We ran r2SCAN on CaPd3Pt2 in P6/mmm and found that its absorptive part of the interband relative permittivity at 3 eV is 9.2 and its absorptive part of the interband relative permittivity at 5 eV is 5.6.
We ran HSE06 on Cl4IrOTl in C2/m and found that its calculated bandgap energy is 0.00 eV.
When Ba2KLaS4 in P2/m is calculated with r2SCAN+rVV10, the effective mass of holes in the b direction is 0.91 m₀, the effective hole mass 12° away from the [101] direction is 1.5 m₀ and the effective hole mass 12° away from the [10−1] direction is 3.0 m₀.
When Sc2Fe2C3 in C2/m is calculated with r2SCAN, the g(EF) is 0.33 per eV per atom.
We ran r2SCAN on SiW in P213 and found that its colour parameter L* is 67, its a* (CIELAB colour) is 4, its colour coordinate b* is -8 and its CIELAB chroma C* is 9.
We ran r2SCAN on Ga2LaZn2 in P4/nmm and found that its unscreened free-carrier plasma energy ħω_p is 5.07 eV, its lowest bare plasma energy over all polarisations is 4.33 eV, its position of the lowest plasmon resonance is 13.35 eV, its fraction of incident sunlight absorbed by an opaque specimen is 40 %, its fraction of daylight transmitted by a 10-nm-thick film is 19 % and its hyperbolic spectral bandwidth Δ(ħω) is 0.00 eV.
We ran r2SCAN+rVV10 shifted to the HSE06 gap on ordered MoSe1.5S0.5 in P-6m2 and found that its static refractive index n(0) is 3.62, its high-frequency dielectric constant ε∞ is 13.1, its refractive index n (λ = 589 nm) is 4.48, its zero-frequency electronic birefringence Δn(0) is 0.786, its refractive-index anisotropy at 589 nm is 1.464 and its absorption threshold for vertical transitions at α = 1 μm⁻¹ is 1.71 eV.
When CuLi2Mg2PdSn2 in P-4m2 is calculated with r2SCAN, the mean Bader charge on lithium atoms is 0.84 e, the mean Bader charge on magnesium atoms is 1.56 e, the mean Bader charge on palladium atoms is -1.72 e, the mean Bader charge on copper atoms is -1.00 e and the mean Bader charge on tin atoms is -1.05 e.